Arsenic at the selenium position (site 1 of 3) in MoNbSe3Te (No. 156) (1-in-12 replacement) was studied in rev-vdW-DF2 (remark: doubtful: the cells may differ in a second way, such as a distortion that only some of them made, so their differences needn't come from the stated change), where its ΔE_sub equals 1.20 eV.
Within r2SCAN+D3(BJ), arsenic at the selenium position (3-fold site) in orthorhombic antimony selenide (1-in-24 replacement) is found to have a ΔE_sub of 1.38 eV.
W substituting for Ta in HfTa2C3 (P-3m1) (1 in 8) was studied in PW91 (remark: doubtful: it includes the strain energy of another functional's geometry), where its ΔE_sub equals 1.62 eV.
Boron at the silicon position in Ge5Si (No. 4) (1-in-4 replacement) was studied in DFT-PBE (remark: doubtful: it includes the strain energy of another functional's geometry), where its ΔE_sub equals 0.92 eV.
Al substituting for Ge (next to 3 S and 3 Se) in Ge3SSeTe (P3m1) (1 in 12) was studied in MACE-MPA-0 (machine-learned potential) (remark: doubtful: it relaxed to a cell whose proportions differ from the given one's by over 8%), where its ΔE_sub equals -1.06 eV.
Within SevenNet-0 (machine-learned potential), mercury at the aluminum position in ordered Al0.5In0.5GaO3 (No. 146) (1-in-4 replacement) is found to have a ΔE_sub of 8.41 eV.
Within PBE+D3(BJ), Cl substituting for Se in Ta3NbS7Se (P3m1) (1 in 4) is found to have a ΔE_sub of -1.07 eV.
Within DFT-r2SCAN, indium at the tungsten position in WNbSe4 (No. 187) (1-in-4 replacement) (remark: doubtful: it includes the strain energy of another functional's geometry) is found to have a ΔE_sub of 3.42 eV.